* free-standing 1T-PtSe₂ monolayer with Y at the Se site: r2SCAN+rVV10 (remark: depends on the cell's size; the same atoms are lower as another defect; a lower bound, as the guest's own compounds aren't counted; not checked against measurements) E^f[D^0] at the Pt-rich limit, with hcp Y as the Y reservoir -0.89 eV, E^f[D^0] at the Se-rich limit, with hcp Y as the Y reservoir -0.35 eV
* Bi adatom on a freestanding 1T-phase SnS₂ monolayer: rev-vdW-DF2 (remark: depends on the cell's size; not checked against measurements) energy of formation when neutral, from solid bismuth 1.04 eV
* (Nb_WV_Se) pair in suspended monolayer 2H-WSe₂: r2SCAN+rVV10 (remark: not checked against measurements) formation energy when neutral (from bcc Nb, bcc W and solid Se) 1.86 eV
* freestanding 2H-phase MoS₂ monolayer with one S atom replaced by O under 2% in-plane biaxial compression: rev-vdW-DF2 (remark: a lower bound, as the guest's own compounds aren't counted; not checked against measurements) E^f(q = 0) at the Mo-rich limit, O chemical potential set by gaseous O₂ -2.93 eV, E^f(q = 0) at the S-rich limit, O chemical potential set by gaseous O₂ -1.61 eV
* tungsten vacancy in free-standing single-layer 2H-WS₂: rev-vdW-DF2 (remark: depends on the cell's size; not checked against measurements) E_form (neutral, bcc W reference) 6.47 eV, zero-charge formation energy in W-rich growth conditions 6.47 eV, zero-charge formation energy in S-rich growth conditions 3.98 eV
* OH on S's site in free-standing monolayer GaS: r2SCAN+rVV10 (remark: a lower bound, as the guest's own compounds aren't counted; not checked against measurements) neutral-defect formation energy (gallium-rich, O from gaseous O₂, H from gaseous H₂) -1.69 eV, neutral-defect formation energy (sulfur-rich, O from gaseous O₂, H from gaseous H₂) -0.22 eV
* Mo-substitutional Rh in freestanding ML 2H-MoTe₂: rev-vdW-DF2 (remark: a lower bound, as the guest's own compounds aren't counted; not checked against measurements) formation energy in charge state 0, Mo-rich conditions, with Rh in equilibrium with fcc Rh 1.25 eV, formation energy in charge state 0, Te-rich conditions, with Rh in equilibrium with fcc Rh 0.72 eV
* Mo-substitutional Sc in freestanding ML 2H-MoSe₂: hybrid DFT (HSE06) (remark: a lower bound, as the guest's own compounds aren't counted; not checked against measurements) E^f[D^0] at the Mo-rich limit, with hcp Sc as the Sc reservoir 0.04 eV, E^f[D^0] at the Se-rich limit, with hcp Sc as the Sc reservoir -2.27 eV